First-principles data

CsGaGeO6Ti in C2, #5 by DFT (r2SCAN) -> enthalpy of formation -2.3 eV/atom
Hg2Os2Zr3 in I4/mmm, #139 by DFT (r2SCAN) -> calculated density 12.87 g/cm^3, energy relative to competing phases 33 meV per atom, cohesive energy 5.26 eV/atom, electronic density of states at the Fermi level N(EF) 0.53 per eV per atom
Al2Ca3O12Si3 in Ia-3d, #230 by r2SCAN+U ΔSCF, scaled to measurement -> estimated lowest 4f→5d absorption energy of Ce³⁺ 2.72 eV
La4Pb6S22Sr2V5 in P-1, #2 by hybrid DFT (HSE06) -> computed energy gap 0.8 eV
CuGa2Ir (110) surface in Cmme, #67 by DFT (r2SCAN) -> surface energy σ 1.3 J/m²
Fe2SiN3 in Cmc21, (001) surface by DFT (r2SCAN) -> surface energy σ 1.3 J/m²
Ag2LiS4V (100) surface in I-4, #82 by r2SCAN+rVV10 (remark: perhaps lowered by a distortion) -> surface energy σ 0.5 J/m²
Hf3Zr3Ta2O6N2S8 in P1 by hybrid DFT (HSE06) -> computed energy gap 3.1 eV
Ag2Se4SiSr in I222, #23 by DD-RSH-CAM with spin-orbit coupling -> computed difference between the lowest direct and fundamental band gaps (E_dir − Eg) in DD-RSH-CAM 0.30 eV
BeCd5K12Te11 in P1, #1 by r2SCAN+rVV10 -> shear elastic modulus 7 GPa, elastic modulus 18 GPa
Ba5F2Nb14O23Sc2 in I4/mmm, #139 by DFT-PBEsol -> V/N 13 Å3/atom
Er2Ga3Pt9 in I4/mmm, #139 by DFT (r2SCAN) -> calculated density 17.12 g/cm^3, energy relative to competing phases 10 meV per atom, electronic density of states at the Fermi level N(EF) 0.23 per eV per atom
CuHfHgNaO4 in P-1, #2, nickel dopant on a copper site by r2SCAN, against HSE06's band edges -> EC − ED 1.54 eV, defect capture barrier Eb (classical) 0.00 eV, photon energy at the acceptor emission maximum 0.00 eV
Ni7RuSi8Zr8 in Pm, #6 by DFT (r2SCAN) -> calculated density 6.76 g/cm^3, cohesive energy 6.00 eV/atom, electronic density of states at the Fermi level N(EF) 0.536 per eV per atom
MgCd3O4 in Pmn21 by DFT (r2SCAN) -> V/N 15 Å3/atom
C2HfSb2Ti2 in R-3m, #166 by DFT (r2SCAN) -> V/N 18 Å3/atom
Ge2Rh2Yb (103) surface in P4/nmm, #129 by DFT-PBEsol -> work function φ 4.2 eV
BaCrLiMgO12P2Tl in P-3, #147 by r2SCAN+rVV10 -> V/N 12 Å3/atom
In7HfV7O28(CO4) in Cm by DFT-PBEsol -> calculated density 4.90 g/cm^3, energy relative to competing phases 46 meV per atom
red copper oxide (010) surface in Cccm, #66 by r2SCAN+U+rVV10 -> ionization energy 5.3 eV; vs observed: Cu2O (Pn-3m): ionisation energy 5.15 eV (photoemission threshold)
Al7PtRhTi in I4mm, #107 by DFT (r2SCAN) -> calculated density 5.44 g/cm^3, energy relative to competing phases 24 meV per atom, cohesive energy 4.80 eV/atom, electronic density of states at the Fermi level N(EF) 0.27 per eV per atom
C2Hg2Zr3 in R-3m, #166 by DFT (r2SCAN) -> enthalpy of formation -0.7 eV/atom
BiFMg16O31Si7 in Cm, #8 by r2SCAN0 -> computed energy gap 5.3 eV
B2CaO6Si in R-3, #148 by DFT (r2SCAN) -> dimensionless Fröhlich parameter α (electrons) 4.25, Fröhlich polaron binding energy for electrons 384.0 meV, large-polaron mass m_pol (electrons) 6.031 m₀, Fröhlich αh 6.20, ε∞ (polaron model input) 2.97, total (electronic + ionic) dielectric constant used for polaron modeling 8.4
Ir3Ru in P63/mmc, #194 by DFT (r2SCAN) -> magnetic moment 0.0 Bohr magnetons per atom
Bi6IrO12 in R-3, #148 by DFT (r2SCAN) -> bulk modulus B 76 GPa
Cd3InLiMgO6 in Fdd2, #43 by DFT (r2SCAN) -> calculated density 6.83 g/cm^3, energy relative to competing phases 38 meV per atom, cohesive energy 3.89 eV/atom
(H3O)Cd(HCl)Cl2F in C2/m by G0W0@r2SCAN -> computed QP gap at the G0W0 level 6.02 eV
K2Sc12Ge3S12 in C2/m by DFT (r2SCAN) -> surface energy of the most stable facet and termination 0.35 J/m²
Ba6HfMg2MnMo2O18 in I4/mmm, #139 by r2SCAN+U -> bulk modulus B 142 GPa
CdGa2Se4 in Pc by r2SCAN+rVV10 -> shear elastic modulus 21 GPa, elastic modulus 54 GPa
GeNiO3 (10-14) surface in R-3, #148 by r2SCAN+U -> surface energy σ 1.3 J/m²